crystal, case, theory, remark, isotropic hyperfine parameter a for zirconium-91 [MHz]
monoclinic ZrO2, "tantalum–calcium defect pair (Ta_Zr–Ca_Zr), charge -2, spin 1/2, about C1 symmetry, nucleus: Zr with 7 O at 2.07 to 2.27 Å, 3.46 Å from the atom with the most spin", HSE06, hardly checked against measurements for such a metal; the isotropic part is numerically unsure by about 3 MHz; the isotropic part lacks core polarization, -5.20